Calculated properties

| crystal | case | theory | remark | result |
|---|---|---|---|---|
| amorphous In-Zn oxide (In:Zn = 1:5) | O atom (neighbours Zn at 1.90 Å (which has 3 O), Zn at 1.98 Å (4 O), Zn at 2.02 Å (4 O), In at 2.44 Å (6 O); 2.45 Å from the defect) at an O vacancy (charge +2; the missing O was bonded to 4 Zn; nearest metals Zn at 2.0 Å, Zn at 2.1 Å, Zn at 2.3 Å, Zn at 2.5 Å and Zn at 3.3 Å), 1 eV broadening, energy scale calibrated to ZnO's measured peak | LAK with a full core hole on r2SCAN geometries | such values missed their lab check; a learned potential made the glass; includes a lasting rearrangement of the glass | oxygen K-edge XAS onset (0.25 Mb cross-section threshold) 531.21 eV; O K-edge XAS intensity-weighted average energy (IWAE, 528–548 eV) 538.23 eV; oxygen K-edge absorption peak energy (1st of 3 peaks) 534.0 eV; O K-edge XAS peak position (peak 2 of 3) 537.5 eV; energy of the 3rd of 3 absorption maxima at the oxygen K edge 543.0 eV |
| clean C54-TiSi2(001) | surface Ti atom (bonded to H and 8 Si, and to C and Zn of the adsorbate; 0.1 Å above the adsorbate-free surface's top heavy atom; one of 2 alike) beside intact adsorbed ZnMe2, coverage 0.64 per nm² | RPBE ΔSCF on r2SCAN+rVV10 geometries | its lab check passed, but had no case like this; the thin slab distorts; the surface is metastable, as it has a lower form; its calibration, in a metal, may not carry over | binding energy of the Ti 2p3/2 photoemission line (zero at the Fermi level, calibrated using one measured line) 454.07 eV |
| α-cristobalite SiO2(101) surface with 4.9 single silanol groups per nm² | gain peak (mostly the O-H stretch of OH bonded to Hf and Si) in the infrared difference spectrum (after less before, reacting groups only, field normal to the surface, 20 cm-1 line width) of the step O-Hf(NEtMe)(OH)2* + H2O → O-Hf(OH)3* + HNEtMe (earlier: Hf(NEtMe)4 binds at O-H and loses NEtMe as HNEtMe, then H2O replaces the grafted group's NEtMe with OH, releasing HNEtMe (twice)), 1.6 nm² cell | r2SCAN+rVV10 | not checked against measurements; the product may have lower forms | IR intensity increase ΔI per cell, as one line of the same peak height 13 km/mol |
| surface reaction Al(N(CH3)2)Cl(ads) → Al(N(CH3)2)(ads) + Cl(ads) on NiAl(100) with Al termination | - | r2SCAN+rVV10//rev-vdW-DF2 | this method puts whole depositions too far uphill | reaction energy for separately adsorbed reactants and products -0.05 eV |
| decomposition of SiCl4* to SiCl3* + Cl* over silicon-terminated NbSi2(10-12) with preadsorbed fluorine (16.3 atoms/nm²) | 1.53 nm² cell | optB88-vdW//rev-vdW-DF2 | the same calculation in rev-vdW-DF2 missed its lab check on clean surfaces' barriers; the surface itself rearranges; the layer rearranges into a lower form than its reference; the layer has a lower arrangement that the search missed; the barrier may be too high, as the path starts above the reactants' lowest state; counts from the reactant's rearranged layer; the top may be too high, as its layer is in a higher form than the reactant's; may include a further rebuilding of the surface | intrinsic activation energy of the surface step, from the adsorbed reactant 3.26 eV |
| O2 adsorbed on the Ir(111) surface precovered with 7.8 × 10^14 Cl atoms/cm² | 1.03 nm² cell | optB88-vdW//rev-vdW-DF2 | the same calculation in rev-vdW-DF2 missed its lab check on clean surfaces; the layer rearranges into a higher form than its reference, and a lower one may exist; the search may have missed a lower arrangement of the layer | adsorption energy (negative values indicate binding) -0.99 eV; change in adsorption energy relative to the clean surface (positive = weaker binding) 0.61 eV |
| substitutional Pt on the Nb site in amorphous NbN | mean over sites | PBEsol on r2SCAN geometries | not checked against measurements; a learned potential made the glass; some hops don't start from their lowest state; some hops end in hardly any well; sites were chosen for an easy hop of the host's atom | vacancy-mediated migration barrier into an adjacent Nb vacancy 0.76 eV |
| zircon (ZrSiO4) | substitutional ruthenium impurity at the zirconium site | r2SCAN meta-GGA | the spin is unsure | unpaired electron count at charge +2 2; unpaired electron count at charge +1 3; unpaired electron count at charge -1 5; unpaired electron count at charge -4 0.0; local magnetic moment on the Ru atom in charge state +2, within its PAW sphere 1.27 μ_B; local magnetic moment on the Ru atom in charge state +1, within its PAW sphere 2.11 μ_B |